Computed values

compound; space group; case; functional; remark; result
sulvanite-type TaCu3S4; -; W_{Ta} defect; r2SCAN with HSE06 band edges; -; "number of unpaired electrons per defect of charge +1 0.00; number of unpaired electrons per defect of charge 0 1; number of unpaired electrons per defect of charge -1 2"
Mg2PN3; Cmc21; Si_{N} defect, on the 8b lattice site at 0.14, 0.2, 0.55; r2SCAN with HSE06 band edges; -; "number of unpaired electrons per defect of charge +3 0.00; number of unpaired electrons per defect of charge +2 1; number of unpaired electrons per defect of charge +1 0.00; number of unpaired electrons per defect of charge 0 1; number of unpaired electrons per defect of charge -1 0.00"
MgLi2Br4; Cmmm; Li_{i} defect; r2SCAN with HSE06 band edges; further charges may be stable; "number of unpaired electrons per defect of charge +1 0.00; number of unpaired electrons per defect of charge 0 1"
diopside (CaMgSi2O6); C2/c; Si vacancy; r2SCAN with HSE06 band edges; -; number of unpaired electrons per defect of charge -4 0.00
MoIn2O6; P42/mnm; Mg_{In} defect; r2SCAN with HSE06 band edges; further charges may be stable; "number of unpaired electrons per defect of charge 0 1; number of unpaired electrons per defect of charge -1 0.00"
ordered GaAs0.875P0.125; F-43m; As_{Ga} defect, Wyckoff position 16e at (0.13, 0.13, 0.13); r2SCAN with HSE06 band edges; further charges may be stable; "number of unpaired electrons per defect of charge +2 0.00; number of unpaired electrons per defect of charge +1 1; number of unpaired electrons per defect of charge 0 0.00"
AlCa3N3; P21/c; V_{Ca} defect, Wyckoff position 4e at (0.35, 0.72, 0.8); r2SCAN with HSE06 band edges; -; "number of unpaired electrons per defect of charge -1 1; number of unpaired electrons per defect of charge -2 0.00"
Al2CS; I-42d; Al vacancy; r2SCAN with HSE06 band edges; further charges may be stable; "number of unpaired electrons per defect of charge +3 0.00; number of unpaired electrons per defect of charge +2 1; number of unpaired electrons per defect of charge +1 0.00; number of unpaired electrons per defect of charge -1 2"